Within GGA-PBEsol, BaSr<sub>5</sub>SSe<sub>3</sub>Te<sub>2</sub> (space group Cm) (remark: without LO-TO splitting) is found to have a top optical phonon of 189 cm⁻¹.